According to BEEF-vdW, BaRuCoAs2 (I-4m2) has a formation energy of -0.63 eV/atom.

At the r2SCAN+SOC level, CdPb3Se3Te (R3m) shows a formation energy of -0.47 eV/atom.

At the BEEF-vdW level, CoIn2 (P4/mmm) shows a formation energy of 0.08 eV/atom.

According to PET-OMat-S (machine-learned potential), V8NiPd2Pt (C2/m) has a formation energy of -0.19 eV/atom.